Simulation summary

[diffusion Monte Carlo on cohesion (with LDA's fixed nodes, against r²SCAN)] Na₅Ca₂Al(PO₄)₄ (Cc): correction by diffusion Monte Carlo to the cohesive energy = 0.02 eV per atom
[diffusion Monte Carlo on cohesion (with LDA's fixed nodes, against r²SCAN)] Ba₃Zr₂S₇ (I4/mmm): correction by diffusion Monte Carlo to the cohesive energy = -0.04 eV per atom
[diffusion Monte Carlo on cohesion (with LDA's fixed nodes, against r²SCAN)] ZnBeSi2N4 (I-4): correction by diffusion Monte Carlo to the cohesive energy = -0.02 eV per atom
[diffusion Monte Carlo on cohesion (with LDA's fixed nodes, against r²SCAN+rVV10)] Sb₂TeSe₂ (R3m): correction by diffusion Monte Carlo to the cohesive energy = -0.12 eV per atom
[diffusion Monte Carlo on cohesion (with LDA's fixed nodes, against r²SCAN)] MgScAlO₄ (R3m): correction by diffusion Monte Carlo to the cohesive energy = -0.04 eV per atom
[diffusion Monte Carlo on cohesion (with LDA's fixed nodes, against r²SCAN)] rubidium tetrafluoroaluminate (RbAlF₄) (P4/mbm): correction by diffusion Monte Carlo to the cohesive energy = 0.07 eV per atom
[diffusion Monte Carlo on cohesion (with LDA's fixed nodes, against r²SCAN)] MgAl₄O₇ (C2/c): correction by diffusion Monte Carlo to the cohesive energy = -0.01 eV per atom
[diffusion Monte Carlo on cohesion (with LDA's fixed nodes, against r²SCAN)] zircon-type scandium orthophosphate (I4₁/amd): correction by diffusion Monte Carlo to the cohesive energy = 0.04 eV per atom
[diffusion Monte Carlo on cohesion (with LDA's fixed nodes, against r²SCAN)] Li₄ScF₇ (P1̄): correction by diffusion Monte Carlo to the cohesive energy = 0.04 eV per atom
[diffusion Monte Carlo on cohesion (with LDA's fixed nodes, against r²SCAN)] Sr₅B₄SeO₁₄ (P4/mnc): correction by diffusion Monte Carlo to the cohesive energy = -0.09 eV per atom
[diffusion Monte Carlo on cohesion (with LDA's fixed nodes, against r²SCAN)] Sr-åkermanite (distrontium magnesium disilicate): correction by diffusion Monte Carlo to the cohesive energy = -0.02 eV per atom
[diffusion Monte Carlo on cohesion (with LDA's fixed nodes, against r²SCAN+rVV10)] SrSbF₅ (Pbcm): correction by diffusion Monte Carlo to the cohesive energy = -0.14 eV per atom
[diffusion Monte Carlo on cohesion (with LDA's fixed nodes, against r²SCAN+rVV10)] YSb3Se6 (P21/m): correction by diffusion Monte Carlo to the cohesive energy = -0.14 eV per atom
[diffusion Monte Carlo on cohesion (with LDA's fixed nodes, against r²SCAN)] Si₃As₄ (P4̄3m): correction by diffusion Monte Carlo to the cohesive energy = -0.03 eV per atom
[diffusion Monte Carlo on cohesion (with LDA's fixed nodes, against r²SCAN)] B1 potassium fluoride: correction by diffusion Monte Carlo to the cohesive energy = 0.01 eV per atom
[diffusion Monte Carlo on cohesion (with LDA's fixed nodes, against r²SCAN+rVV10)] MgBeSe2 (I-42d): correction by diffusion Monte Carlo to the cohesive energy = -0.19 eV per atom
[diffusion Monte Carlo on cohesion (with LDA's fixed nodes, against r²SCAN)] LiCaN (Pnma): correction by diffusion Monte Carlo to the cohesive energy = -0.12 eV per atom
[diffusion Monte Carlo on cohesion (with LDA's fixed nodes, against r²SCAN)] CaMg2Sb2 (P-3m1): correction by diffusion Monte Carlo to the cohesive energy = -0.14 eV per atom
[diffusion Monte Carlo on cohesion (with LDA's fixed nodes, against r²SCAN+rVV10)] diaspore (aluminum oxide hydroxide): correction by diffusion Monte Carlo to the cohesive energy = -0.06 eV per atom
[diffusion Monte Carlo on cohesion (with LDA's fixed nodes, against r²SCAN+rVV10)] Al₂SiS (I4̄2d): correction by diffusion Monte Carlo to the cohesive energy = -0.14 eV per atom
[diffusion Monte Carlo on cohesion (with LDA's fixed nodes, against r²SCAN)] Sr3SiO5 (I4/mcm): correction by diffusion Monte Carlo to the cohesive energy = -0.03 eV per atom
[diffusion Monte Carlo on cohesion (with LDA's fixed nodes, against r²SCAN)] spinel ZnSc₂O₄: correction by diffusion Monte Carlo to the cohesive energy = -0.19 eV per atom
[diffusion Monte Carlo on cohesion (with LDA's fixed nodes, against r²SCAN)] pyrite-type MgTe2 (Pa-3): correction by diffusion Monte Carlo to the cohesive energy = 0.06 eV per atom
[diffusion Monte Carlo on cohesion (with LDA's fixed nodes, against r²SCAN)] quartz (silicon dioxide) (P3₁21): correction by diffusion Monte Carlo to the cohesive energy = 0.06 eV per atom